Computed values

The (100) surface of WRh2Co (Ama2) (8.5 Å film) was studied in DFT-r2SCAN (remark: doubtful), where its work function φ equals 5.18 eV.
Within DFT-r2SCAN, the (11-20) surface of TiNbMo4Ru2 (R-3m) (11.0 Å film) is found to have a work function φ of 4.55 eV.